DFT results

Formula; Space group; Functional; Remark; Formation energy [eV/atom]
Ni5AuSn2; Amm2, No. 38; DFT-PBEsol; -; -0.16
NbWAl6; Cmmm, No. 65; DFT-PBEsol; -; -0.27
ordered AlSe0.75S0.25; Cm, No. 8; r2SCAN+rVV10; doubtful: it includes the strain energy of another functional's geometry; -0.87
Re2S2SeTe; P3m1, No. 156; DFT-PBE; doubtful: it includes the strain energy of another functional's geometry; -0.07